First-principles data

hawleyite (CdS), -1.5% axial strain in the [001] direction by PET-OMAD-S (machine-learned potential) → E_strain 0.409 meV per atom, uniaxial stress (tension positive) -0.356 GPa
La2CrO6 [#121], under biaxial strain of -1.5% in the (001) plane by WC → E_strain 2.695 meV per atom, mean biaxial stress (tension positive) -1.850 GPa
AuAg2Bi2 [#64], under biaxial strain of -1.2% in the (100) plane by PBEsol → E_strain 2.570 meV per atom, mean biaxial stress (tension positive) -1.518 GPa
HfTiVN3 [#156], under biaxial strain of -1.6% in the (10-10) plane by r2SCAN (remark: doubtful) → E_strain 9.487 meV per atom
Ga3AlAs3Sb [#156], under biaxial strain of -1.2% in the (10-10) plane by GFN1-xTB (tight binding) → E_strain 2.285 meV per atom, mean biaxial stress (tension positive) -1.262 GPa
InGaAlP3 [#156], under biaxial strain of +1% in the (0001) plane by PET-OMat-S (machine-learned potential) → E_strain 2.142 meV per atom, mean biaxial stress (tension positive) 1.490 GPa
CuAu-ordered Al0.5Ga0.5As [#115], +3% (110) biaxial strain, out-of-plane dimension fixed by SevenNet-0+D3(BJ) (machine-learned potential) → E_strain 18.33 meV per atom, mean biaxial stress (tension positive) 3.987 GPa
MgGeN2 [#160], under biaxial strain of +2% in the (0001) plane by PBE → E_strain 8.894 meV per atom, mean biaxial stress (tension positive) 5.602 GPa
ordered GeS0.5Te0.5 [#6], under biaxial strain of -0.8% in the (001) plane by PET-OMat-S (machine-learned potential) → E_strain 0.761 meV per atom, mean biaxial stress (tension positive) -0.601 GPa
Si3C [#160], -2% axial strain in the [0001] direction by PBE (remark: doubtful) → E_strain 4.604 meV per atom
MgPb2S2Se [#44], under biaxial strain of +0.5% in the (100) plane by PBE → E_strain 0.319 meV per atom, mean biaxial stress (tension positive) 0.500 GPa
MgZn2O3 [#8], under biaxial strain of +1% in the (001) plane by PET-OMat-S (machine-learned potential) → E_strain 1.558 meV per atom, mean biaxial stress (tension positive) 1.983 GPa
4H-ZnS [P63mc], -1.6% biaxial strain in the (0001) plane by PBE → E_strain 4.897 meV per atom, mean biaxial stress (tension positive) -2.438 GPa
L12 Pt3Ag, under biaxial strain of +1% in the (110) plane by EAM (force field) → E_strain 2.943 meV per atom, mean biaxial stress (tension positive) 3.074 GPa
Ti3C2F [#115], applied [100]–[001] shear of +3.38% by PET-OMat-S (machine-learned potential) → E_strain 1.219 meV per atom, shearing stress 1.289 GPa
TiSiC2 [#186], -3% axial strain in the [1-100] direction by SevenNet-l3i5 (machine-learned potential) → E_strain 6.403 meV per atom, uniaxial stress (tension positive) -5.679 GPa
ordered MoS1.5Se0.5, 2D sheet, under an in-plane biaxial strain of -1% by PET-MAD-S 1.6 (machine-learned potential) → E_strain 3.115 meV per atom, mean in-plane stress (σ_xx + σ_yy)/2 (negative in compression) -1.718 N/m
ordered Ge0.25Si0.75 [#156], under biaxial strain of -1% in the (10-10) plane by Tersoff (force field) → E_strain 2.452 meV per atom, mean biaxial stress (tension positive) -1.932 GPa
ordered Mg0.375Zn0.625O [#6], -2% axial strain in the [001] direction by rigid-ion Morse (force field) → E_strain 1.507 meV per atom, uniaxial stress (tension positive) -1.998 GPa
TaSF2 [#123], +2% (001) biaxial strain, out-of-plane dimension fixed by LDA (remark: doubtful) → E_strain 14.45 meV per atom
Sn3SiGe2 [#44], under biaxial strain of +1% in the (001) plane by PBE → E_strain 1.423 meV per atom, mean biaxial stress (tension positive) 0.771 GPa
Cr7MoN8 [#8], under biaxial strain of +1.5% in the (001) plane by MACE-MPA-0 (machine-learned potential) → E_strain 3.656 meV per atom, mean biaxial stress (tension positive) 4.678 GPa
WS2, 2D sheet, under an in-plane biaxial strain of +3% by Stillinger-Weber (force field) → E_strain 23.04 meV per atom, mean in-plane stress (σ_xx + σ_yy)/2 (negative in compression) 4.072 N/m
SnO2 [#152], under biaxial strain of +1% in the (10-10) plane by PBE0 (remark: doubtful: it includes the strain energy of another functional's geometry) → E_strain 1.269 meV per atom